* tetragonal Ca4MgAg5 (P4/mmm), cadmium at the magnesium position, sublattice concentration 1/4: LDA electronic DOS in a window of about ±0.4 eV centered on the Fermi energy 0.550 states/eV per atom
* Cd4ZnS5, (010) film, roughly 10 Å in thickness, a {110} face of the cubic parent, outermost sulfur substituted with oxygen: TASK electron affinity (EA) 3.09 eV
* tetragonal Fe6Co (I4/mmm), (001) facet, t_film = 9.8 Å: r2SCAN electronic DOS in a window of about ±0.2 eV centered on the Fermi energy 0.543 states/eV per atom, DOS spin polarization near EF -47.22 %, maximum local spin moment 3.209 μ_B
* hexagonal SrHOI (P63mc), (11-20) facet, t_film = 8.4 Å: HSE06 calculated Eg (direct) 4.728 eV
* tetragonal NbCu2Ga (P4/mmm): r2SCAN cell length a 2.823 Å, lattice parameter c 6.985 Å, D_calc 8.644 g/cm³, nearest-neighbor distance averaged over all atoms 2.599 Å, average bond length from Ga to its 12 closest atoms 2.636 Å
* monoclinic ScBiSb2Se6 (Cm), sheet, number of layers: 1: SG4 (remark: doubtful) electron affinity (EA) 4.38 eV
* trigonal LaRuSbO6 (P312): PBEsol (remark: without LO-TO splitting) highest phonon wavenumber at q = 0 (without LO–TO splitting) 664 cm-1
* orthorhombic CaRu2CP (Cmcm): mBEEF (remark: doubtful: it includes the strain energy of another functional's geometry) heat of formation -0.49 eV atom⁻¹
* tetragonal LaPb (I41/amd), (001) facet, t_film = 11.0 Å: r2SCAN+SOC work function 2.88 eV
* monoclinic RuP (C2/m): PBEsol cell length a 5.976 Å, b 6.735 Å, lattice parameter c 3.111 Å, D_calc 8.199 g/cm³, nearest-neighbor distance averaged over all atoms 2.379 Å, average bond length from Ru to its 6 closest atoms 2.411 Å; vs observed: RuP (Pnma): density = 8.194 g/cm³ (x-ray)
* triclinic Bi2Si3O8Br (P1), pair arrangement: intermediate: BEEF-vdW (remark: doubtful: it includes the strain energy of another functional's geometry) pair interaction energy (negative = attractive) -3.674 eV
* monoclinic MgZn5S4Se2 (Cm): HSE06 calculated widest band gap in the vicinity of the Fermi level 3.073 eV, calculated HOMO-LUMO gap 3.073 eV
* CsRbCd2Sb2 (P-3m1), Bi substituting for Sb, 1 in 8: PBEsol calculated HOMO-LUMO gap 0.000 eV
* Zn3SSeTe (Imm2), (100) surface, 10.1 Å film: r2SCAN surface energy 0.37 J/m^2
* hexagonal Ba3ZrRu2O9 (P63/mmc), neutral barium vacancy defect (site 2 of 2), supercell of 30 atoms: LAK electronic DOS in a window of about ±0.4 eV centered on the Fermi energy 0.485 states/eV per atom
* IrPd2AgO6 (R3): r2SCAN volume 11.8 Å3/atom
* tetragonal Pb2ZnReO6 (I4/m): r2SCAN heat of formation -1.49 eV atom⁻¹
* tetragonal LiTlSe2 (I-42d), (110) facet, t_film = 4.2 Å: WC electron affinity (EA) 4.28 eV
* ZrVTe4, bromine at the tellurium position (next to 1 V and 2 Zr) in a sheet, sublattice concentration 1/24: HSE06 (remark: doubtful) total magnetization of the cell 10.48 μ_B
* cubic YRh7 (Fm-3m), neutral yttrium vacancy defect, 32-site supercell, μ_Y at the Y-rich limit: LDA (remark: doubtful: it includes the strain energy of another functional's geometry) formation energy E_f 4.44 eV
* orthorhombic Pd10CdGaAs2 (Pmmm), silver at the palladium position (next to 2 As), with 5% silver: PBEsol (remark: doubtful: the average over energy may be far from the value at the Fermi level itself, and can even change the other way) electronic DOS in a window of about ±0.4 eV centered on the Fermi energy 0.238 states/eV per atom
* rhombohedral InGa4NAs4 (R3m): r2SCAN cell length a 3.918 Å, lattice parameter c 47.84 Å
* orthorhombic Ca8Zn6CdIn (Cmmm): N12 electronic DOS in a window of about ±0.4 eV centered on the Fermi energy 0.667 states/eV per atom
* cubic Pd2P (Fm-3m), (111) facet, t_film = 9.8 Å: PBEsol work function 4.41 eV
* rhombohedral La3Ir2 (R-3), gadolinium at the lanthanum position (14-fold site), sublattice concentration 1/18: r2SCAN electronic DOS in a window of about ±0.4 eV centered on the Fermi energy 0.747 states/eV per atom, DOS spin polarization near EF -1.62 %, total magnetization of the cell 6.403 μ_B, maximum local spin moment 7.152 μ_B
* orthorhombic HfVZrCrN4 (Pmm2): HISS net spin moment 0.62 μB per atom
* tetragonal Rb3NiO2 (P42/mnm), (100) facet, t_film = 12.5 Å: HSE06 (remark: doubtful) calculated band gap Eg 0.63 eV
* tetragonal Sr2MgRhO6 (I4/m), neutral strontium vacancy defect, supercell of 30 atoms: PBEsol (remark: not the ground state; doubtful) electronic DOS in a window of about ±0.4 eV centered on the Fermi energy 0.647 states/eV per atom, DOS spin polarization near EF -1.63 %, total magnetization of the cell 0.788 μ_B, maximum local spin moment 0.835 μ_B
* monoclinic La4As3Se (P2/c), neutral antisite arsenic on the selenium sublattice, 32-atom supercell, elemental reference states: PET-OMat-S (machine-learned potential) formation energy E_f 1.14 eV
* tetragonal WMn2Ga (P4/mmm): PET-OMat-S (machine-learned potential) bulk modulus K 222 GPa
* orthorhombic V2Ru (Cmcm), (001) facet, t_film = 10.5 Å: MACE-MPA-0 (machine-learned potential) surface energy 2.44 J/m^2
* La2LuNiAl3Ge2 (Amm2): PET-OMat-S (machine-learned potential) transverse acoustic velocity vT in polycrystalline form 2.382 km/s, Debye temperature from elastic constants 286.6 K